First-principles data

At the r²SCAN level, H_i near the a-La2O3/a-SiO2 interface (2.8 Å into the amorphous La2O3 from interface 1, bonded to 1 La + 1 O at charge +1, bonded to 4 La at charge -1) (remark: one site in one model; shallow levels aren't counted; its depth differs with its charge) shows an equilibrium trap charge state with EF at Ev of a-La2O3 of 1 e and a stable defect charge for the Fermi level at the bottom of the conduction band of amorphous La2O3 of -1 e.